Calculated properties

r2SCAN gives O substituting for N in InBNSb (R3m) (1 in 7) a substitutional energy of -1.58 eV.
PBE+D3(BJ) gives an As-for-Se substitution in trigonal Pt1 Se1 Te1 (P3m1) (1/9 substitution) a substitutional energy of 0.15 eV.
rVV10 gives an As-for-Te substitution (site 3 of 4) in trigonal Mo1 Te4 W1 (P-3m1) (1/24 substitution) a substitutional energy of 0.59 eV.
PET-MAD-S 1.6 (machine-learned potential) gives N substituting for C in Ba2Ag2CS (P-6m2) (1 in 4) a substitutional energy of -2.71 eV.
r2SCAN predicts that a Ni-for-Cd substitution in tetragonal Cd1 Li1 Pt6 (P4/mmm) (1/4 substitution) (remark: doubtful: it includes the strain energy of another functional's geometry) has a substitutional energy of 0.70 eV.
PET-OMat-S (machine-learned potential) gives Sb substituting for Te in WTiS2Te2 (P-6m2) (1 in 8) (remark: doubtful: it includes the strain energy of another functional's geometry) a substitutional energy of 0.48 eV.
PBE predicts that a Hf-for-Ti substitution in trigonal C3 Nb1 Ta1 Ti1 (P3m1) (1/4 substitution) has a substitutional energy of -0.06 eV.
r²SCAN+rVV10 predicts that a Cl-for-O substitution (next to 1 Al and 1 Ta) in tetragonal Al1 O6 Pb2 Ta1 (P4/mmm) (1/18 substitution) (remark: doubtful: it includes the strain energy of another functional's geometry) has a substitutional energy of 4.69 eV.
PET-MAD-S 1.6+D3(BJ) (machine-learned potential) predicts that P substituting for S (site 1 of 3) in WMoS3Te (P3m1) (1 in 12) has a substitutional energy of 1.38 eV.
r2SCAN predicts that a Se-for-As substitution in tetragonal As1 H1 Mg2 (P4/mmm) (1/8 substitution) (remark: doubtful: it includes the strain energy of another functional's geometry) has a substitutional energy of -0.68 eV.
MACE-MPA-0+D3(BJ) (machine-learned potential) gives a Ge-for-Al substitution (site 2 of 4) in trigonal Al4 S1 Se1 Te2 (P3m1) (1/16 substitution) a substitutional energy of 1.01 eV.
LDA gives a Sb-for-Sn substitution in monoclinic Se4 Sn1 Ti1 (P2/m) (1/4 substitution) a substitutional energy of 0.25 eV.
LDA gives a Ga-for-Al substitution in trigonal Al1 In1 N2 (P3m1) (1/9 substitution) a substitutional energy of 1.72 eV.
r²SCAN+rVV10 predicts that Zn substituting for In in a sheet of InGa3Se4 (1 in 4) (remark: doubtful: it includes the strain energy of another functional's geometry) has a substitutional energy of 0.80 eV.
PET-OMAD-S (machine-learned potential) gives a Ga-for-Zn substitution (next to 2 S and 2 Se) in orthorhombic S2 Se1 Zn3 (Imm2) (1/15 substitution) a substitutional energy of 0.84 eV.
LAK predicts that an As-for-Si substitution (next to 3 Mo, 5 Si and 2 W) in monoclinic Mo1 Si6 W2 (C2/m) (1/18 substitution) (remark: doubtful: it includes the strain energy of another functional's geometry) has a substitutional energy of 1.29 eV.
r2SCAN gives Co substituting for Pd in Pt5PdSi3 (C2) (1 in 4) (remark: doubtful: it includes the strain energy of another functional's geometry) a substitutional energy of 0.68 eV.
PBE gives Ga substituting for Sn in AgSnSe2 (R-3m) (1 in 7) a substitutional energy of 0.09 eV.
PBEsol predicts that a Cr-for-Ir substitution in pyrite-type iridium dioxide (1/8 substitution) (remark: doubtful) has a substitutional energy of -3.18 eV.
SevenNet-0+D3(BJ) (machine-learned potential) predicts that a B-for-C substitution in monoclinic C2 Na1 O6 Y1 (C2) (1/6 substitution) has a substitutional energy of -0.96 eV.
PBE predicts that a Mo-for-Nb substitution in A15 niobium-germanium (Pm-3n) (1/24 substitution) has a substitutional energy of -0.01 eV.
r2SCAN predicts that In on a lattice site (site 1 of 2) in 4H-germanium (P63/mmc) (1/32 substitution) (remark: doubtful) has a substitutional energy of 0.65 eV.
revTPSS gives a C-for-N substitution in hexagonal Br1 N1 Na2 (P-6m2) (1/8 substitution) (remark: doubtful: it includes the strain energy of another functional's geometry) a substitutional energy of -0.53 eV.
SevenNet-l3i5 (machine-learned potential) predicts that a Bi-for-Te substitution in rock-salt lead(II) telluride (1/16 substitution) has a substitutional energy of 1.02 eV.